Simulation summary

CoPd2Ni4 in R3m, No. 160 was studied in optPBE-vdW, where its computed band gap equals 0.00 eV.
A Mo_{Ta} center in cubic Laves phase TaCr2 (12.5% Mo) was studied in r2SCAN meta-GGA, where its lattice constant a equals 6.878 Å, its mean distance from the doped site to its 16 nearest neighbours equals 2.879 Å and its change in volume per atom equals -0.669 %.